1. Mo3Ta5 [No. 12], (010) facet, film thickness 4.8 Å: r2SCAN+SOC density of states within about 0.2 eV of the Fermi level 0.720 states/eV per atom
2. SnGeSi4N8 [No. 6]: GFN1-xTB (tight binding) hole mass (harmonic mean over directions) 2.141 m_e, shear modulus (Hill average) 67.04 GPa, Young's modulus (Hill average) 172.9 GPa, highest zone-centre vibration of the computed cell 939.5 cm⁻¹, energy of mixing from GeSi2N4 and SnSi2N4 in the P21/m structure 12.14 meV/atom, Poisson's ratio (Hill average) 0.290
3. Bi3Sn3Cu4Au2 [No. 156], Ag on the Au site (AgAu) (next to 6 Bi and 2 Cu), substitution level 1/6: r2SCAN density of states within about 0.4 eV of the Fermi level 0.405 states/eV per atom
4. Ir2CeGe2 [No. 129], (100) facet, film thickness 4.2 Å: PBEsol work function 3.63 eV
5. IrCoNiAl3 [Amm2]: PBEsol volume 12.2 Å³/atom
6. In2Sc4YN7 [No. 12], Lu on the Sc site (LuSc) (site 1 of 2), with 25% lutetium: rev-vdW-DF2 calculated widest gap near the Fermi level 0.858 eV, calculated gap between filled and empty levels 0.858 eV
7. BiCuYb [No. 36], Zn on the Cu site (ZnCu), substitution level 1/8: AM05 (remark: doubtful) density of states within about 0.4 eV of the Fermi level 0.212 states/eV per atom
8. Ga5FeRu4 [No. 123], (110) facet, film thickness 8.4 Å: HSEsol calculated band gap 0.00 eV
9. Nb5Au [P-1]: r2SCAN volume 17.9 Å³/atom
10. Cs2BrClF2 [No. 107], neutral Cl-on-Br antisite defect (ClBr), 30-atom supercell, elemental reference states: AM05 (remark: doubtful: it includes the strain energy of another functional's geometry) formation energy 0.10 eV
11. Mg3Pd2In [P4/mmm], (110) surface, 6.6 Å film: r2SCAN density of states within about 0.2 eV of the Fermi level 0.281 states/eV per atom
12. In3CuAu2Y2Ca [No. 38], (110) facet, film thickness 7.1 Å: PBEsol calculated band gap 0.00 eV
13. Sc6IrAg5 [Immm], Mg substituting for Ag (site 1 of 3), 1 in 10: r2SCAN density of states within about 0.4 eV of the Fermi level 0.739 states/eV per atom
14. Pb8S5SeTe2 [No. 10], neutral S vacancy (VS) (site 3 of 3), 32-atom supercell, elemental reference states: r2SCAN formation energy 2.57 eV
15. aluminium niobate [No. 13], neutral O vacancy (VO) (next to 2 Al and 1 Nb), 48-atom supercell, elemental reference states: PBEsol formation energy 5.94 eV
16. A15 Ta3Au [Pm-3n], As substituting for Au, 1 in 8: PBEsol density of states within about 0.4 eV of the Fermi level 1.034 states/eV per atom